Simulation summary

formula & case & theory & remark & result \\
\hline
polar orthorhombic (Pca21) Hf0.5Zr0.5O2 with Gd on 3.12% of the cation sites and F on 1.56% of the anion sites & stress-free, one quasi-random Zr16Hf15GdO63F cell, uniform polarization reversal with the polar and spacer layers swapping roles & r2SCAN & not checked against measurements; another path to the same state is lower & ferroelectric switching barrier 71.2 meV per formula unit \\
amorphous HfO2 surface with an OH density of 6.7 nm⁻² & reaction [C6H5N]H* + HfCp(NMe2)3 → [C6H5N]Hf(C5H5)(NMe2)2* + HNMe2 (HfCp(NMe2)3 = (cyclopentadienyl)tris(dimethylamido)hafnium) at a full inhibitor layer of aniline (bound by aniline + OH* → C6H6N* + H2O; 4.2 per nm²), less one molecule per cell,, supercell area 1.19 nm², p_gas = 10 Pa & transition-state theory on rev-vdW-DF2//r2SCAN+rVV10 & not checked against measurements; an unconfirmed saddle; one patch of a glass that a learned potential made; with estimated vibrations & log k (base 10, k in s⁻¹) for the surface reaction from the adsorbed state at 250 °C -8.3 \\
monoclinic ZrO2 & tantalum incorporated on the zirconium sublattice next to nitrogen incorporated on the oxygen sublattice (Ta_Zr–N_O), charge 0, at a 4-fold site of O, C1 symmetry, atom: the defect's N, with 1 Ta, 3 Zr and 3 O as neighbours & HSE06 at r2SCAN's lattice & - & Einstein wavenumber ν̃_E in the stiffest direction with the remaining atoms held fixed 695 cm-1 \\
α-Al2O3 & hydrogen at an interstitial site (H_i), N↑ − N↓ equivalent to 0 μB at q = +1 and 1 μB at q = 0 & HSE06 & one charge is never the lowest (negative U); from an extrapolated curve; such values missed their lab check & structural relaxation energy of the q = 0 state from the atomic positions of the q = +1 state 4.33 eV \\